DFT results

## Ba5Se3STe (Imm2)
MACE-MPA-0 (machine-learned potential) results
bulk modulus B0: 38 GPa

## Lu₂Pd₆Sc₃Y (#71)
DFT (PBEsol) results
bulk modulus B0: 115 GPa

## AgAuCu₅In₂ (#8)
PET-OMat-S (machine-learned potential) results
bulk modulus B0: 107 GPa

## AgInSe₃Zn (#8)
DFT (PBEsol) results
bulk modulus B0: 57 GPa

## CoFe₂Mn (#25)
PET-OMat-S (machine-learned potential) results
bulk modulus B0: 165 GPa

## TaIrRhZn (I-4m2)
DFT (PBEsol) results
bulk modulus B0: 260 GPa

## Ir₅Ti (#65)
PET-OMAD-S (machine-learned potential) results
bulk modulus B0: 331 GPa

## IrO₇Y₃ (#63)
SevenNet-0 (machine-learned potential) results
bulk modulus B0: 141 GPa

## Ni5PdSi3 (Amm2)
MACE-MPA-0 (machine-learned potential) results
bulk modulus B0: 186 GPa

## Hf3Ti2In (Cmmm)
PET-OMAD-S (machine-learned potential) results
bulk modulus B0: 98 GPa

## Li₂MgSSe₃Si (#8)
PET-OMat-S (machine-learned potential) results
bulk modulus B0: 37 GPa

## B₄Mo₂Zr (#71)
DFT (PBEsol) results
bulk modulus B0: 294 GPa

## Co₇Ga₃ (#12)
SevenNet-l3i5 (machine-learned potential) results
bulk modulus B0: 183 GPa

## AlMg₂NaS₃Se (#8)
PET-MAD-S 1.6 (machine-learned potential) results
bulk modulus B0: 48 GPa

## CoNb₅ (#65)
MACE-MPA-0 (machine-learned potential) results
bulk modulus B0: 195 GPa

## As₂PS₆ (#162)
r2SCAN+D3(BJ) results
bulk modulus B0: 34 GPa

## Ti2MoWGe4Si4 (C222)
hybrid DFT (HSE06) results
bulk modulus B0: 162 GPa

## SnTiV (#139)
DFT (PBEsol) results
bulk modulus B0: 131 GPa

## CrMnTiV (#216)
MACE-MPA-0 (machine-learned potential) results
bulk modulus B0: 191 GPa

## AuCuHfZn (#216)
PET-OMat-S (machine-learned potential) results
bulk modulus B0: 132 GPa

## Cs2AlHF4 (P4/mmm)
DFT (r2SCAN) results
bulk modulus B0: 27 GPa

## Cl₄Cs₂I₂Ta (#139)
DFT (PBEsol) results
bulk modulus B0: 11 GPa

## Ru2Co7Cu7 (P3m1)
MACE-MPA-0 (machine-learned potential) results
bulk modulus B0: 165 GPa

## SSc₃Zn (#63)
DFT (r2SCAN) results
bulk modulus B0: 82 GPa

## AuCu₄Y₅ (#123)
DFT (PBEsol) results
bulk modulus B0: 80 GPa

## Al₂Ga₅Sb₇ (#119)
DFT (PBEsol) results
bulk modulus B0: 52 GPa

## Cd₂PbRb₄Sn (#38)
DFT (PBEsol) results
bulk modulus B0: 13 GPa

## Ag₄Al₃ (#146)
EAM (force field) results
bulk modulus B0: 108 GPa

## Hf3Ti3Ge2Si (P-62m)
PET-OMat-S (machine-learned potential) results
bulk modulus B0: 136 GPa

## CoFe₆Mn₆Ni₂ (#8)
MEAM (force field) results
bulk modulus B0: 163 GPa

## Ca₃Zn (#62)
DFT (PBEsol) results
bulk modulus B0: 24 GPa

## AuAsO4 (I-4)
hybrid DFT (HSE06) results
bulk modulus B0: 54 GPa